Q: What does HSE06 on r2SCAN geometries give for a Ga atom (bonded to 4 O; 3.71 Å from the defect) at interstitial H (charge -1; as H on metal; nearest metals In at 1.8 Å, In at 1.9 Å, Zn at 2.6 Å, Ga at 2.8 Å and In at 3.4 Å) in amorphous InGaZnO₄ with a low mass density of 5.24 g cm⁻³ (remark: such values missed their lab check; a learned potential made the glass; usually not the lowest form at this charge; includes a lasting rearrangement of the glass; the sign means little, as η is near 1)?
A: The ⁷¹Ga quadrupole coupling constant (C_Q) is -12.8 MHz.